Calculations on Hg2AlGa3Se4 [Cm] with DFT (r2SCAN) yield an average high-frequency dielectric constant of 6.624 and an isotropically averaged refractive index n(λ → ∞) of 2.574. With DFT (PBEsol), we obtain for trigonal silver dicyanamide (under +4.5% shear between [0001] and [11-20]) (remark: doubtful: the cell isn't fully relaxed) an average high-frequency dielectric constant of 4.027 and an isotropically averaged refractive index n(λ → ∞) of 2.007. With DFT-LDA, we obtain for SnTi2PbO6 [Amm2, orthorhombic] (remark: doubtful) an average high-frequency dielectric constant of 6.519 and an isotropically averaged refractive index n(λ → ∞) of 2.553. With DFT (r2SCAN), we obtain for In2O3 [Pbcn] (+4.5% biaxial strain in the (001) plane, other dimensions held) (remark: doubtful) an average high-frequency dielectric constant of 5.234 and an isotropically averaged refractive index n(λ → ∞) of 2.288. When unstrained In2O3 (Ia-3) is measured, the electronic permittivity is 4.5. When unstrained In2O3 (cubic, Tl2O3 type, Ia-3) is measured, the refractive index is 2.08 (at 589.3 nm). Calculations on Ba3As6N8O6 [P-3, trigonal] with DFT (PBEsol) yield an average high-frequency dielectric constant of 4.381, an isotropically averaged refractive index n(λ → ∞) of 2.093 and a double refraction (n_e − n_o) of -0.111. With DFT (r2SCAN), we obtain for BeCd2S3 [Cmc21] an average high-frequency dielectric constant of 5.365 and an isotropically averaged refractive index n(λ → ∞) of 2.316. With DFT (PBEsol), we obtain for HfNa2Rb2Te4 [C222, orthorhombic] an average high-frequency dielectric constant of 4.274 and an isotropically averaged refractive index n(λ → ∞) of 2.067. With N12, we obtain for geikielite (MgTiO3) [R-3] an average high-frequency dielectric constant of 4.686, an isotropically averaged refractive index n(λ → ∞) of 2.165 and a double refraction (n_e − n_o) of -0.323. In the lab, MgTiO3 (R-3) shows a refractive index of 2.19 (geikielite (hexagonal), mean index). With BLYP, we obtain for potassium uranate [I4/mmm, tetragonal] an average high-frequency dielectric constant of 3.772, an isotropically averaged refractive index n(λ → ∞) of 1.942 and a double refraction (n_e − n_o) of -0.279. Calculations on SrBa2O3 [Immm, orthorhombic] (ε = +3% along [010], all other strain components zero) with r2SCAN+D3(BJ)-ATM yield an average high-frequency dielectric constant of 3.769 and an isotropically averaged refractive index n(λ → ∞) of 1.942. With DFT (PBEsol), we obtain for RbLiO [P4/nmm] (remark: doubtful) an average high-frequency dielectric constant of 4.115 and an isotropically averaged refractive index n(λ → ∞) of 2.029. Calculations on RbCs3HFBr2 [Pm, monoclinic] with r2SCAN+D3(BJ) yield an average high-frequency dielectric constant of 2.535 and an isotropically averaged refractive index n(λ → ∞) of 1.592.